formula  case  method  remark  0 K thermochemical limit for the reaction [eV]
the gas-phase dissociative ionization e⁻ + RuH(hfac)(CO)2 → Ru(hfac)(CO)2⁺ + H + 2 e⁻  hfac: hexafluoroacetylacetonato  ωB97M-V//ωB97X-D3(BJ)  not checked against measurements  11.16